| Compound | Symmetry | Theory | Density of states at the Fermi level [per eV per atom] |
|---|---|---|---|
| Al3RuY8 | P63mc, #186 | DFT-r2SCAN | 0.80 |
| BaCaPtSi3 | Fmmm | DFT-r2SCAN | 0.44 |
| Al2AgMgSc4 | R-3m, #166 | DFT-r2SCAN | 0.73 |
| BiCoS2 | R-3m | DFT-r2SCAN | 0.14 |
| GaCo2Ge | P4/mmm, #123 | DFT-r2SCAN | 0.32 |
| In2Y4O | P21/m, #11 | DFT-r2SCAN | 0.33 |
| AuCu4Pd | F-43m, #216 | DFT-r2SCAN | 0.48 |
| Sn4IrRhEu2 | Amm2, #38 | DFT-r2SCAN | 0.57 |
| Al2ZnSr2 | Immm, #71 | DFT-r2SCAN | 0.46 |
| SnAuF | C2, #5 | DFT-r2SCAN | 0.20 |
| Ti7Mg2O15 | P21/m, #11 | r2SCAN+U | 0.070 |
| Sr4Ge2Bi5 | P2/m, #10 | r2SCAN+rVV10 | 0.41 |
| Mg2CaBa2 | P21/m, #11 | DFT-r2SCAN | 0.69 |
| GaCaBaGe | Amm2, #38 | DFT-r2SCAN | 0.34 |
| AgCuRh | P4/nmm, #129 | DFT-r2SCAN | 0.60 |
| Al2InZr2 | P4/mbm, #127 | DFT-r2SCAN | 0.40 |
| ScSr2TeO6 | R-3, #148 | DFT-r2SCAN | 0.30 |
| Zn2Cr | C2/m, #12 | DFT-r2SCAN | 0.29 |
| Al2ZnRh4Y | P4/mmm, #123 | DFT-r2SCAN | 0.19 |
| GaTi3C | Pmmn, #59 | DFT-r2SCAN | 0.48 |
| Ga2Sr3Ge3 | Cmcm, #63 | DFT-r2SCAN | 0.20 |
| PtRh | R-3m, #166 | DFT-r2SCAN | 1.64 |
| NbP | P-6m2 | DFT-r2SCAN | 0.19 |
| Pd2La2SiAs | P-6m2, #187 | DFT-r2SCAN | 0.41 |